Simulation summary

compound	symmetry	system	functional	remark	result	experimental value
ordered Cd₀.₅Zn₀.₅Se	#115	N_Se	HSE06	further charges may be stable	acceptor level (-/0) above Ev 0.14 eV; acceptor level (-/0) below Ec 1.70 eV	-
trisilver arsenate	#218	-	r2SCAN	-	heat of formation -0.75 eV per atom	formation enthalpy = -634.3 kJ/mol (298 K)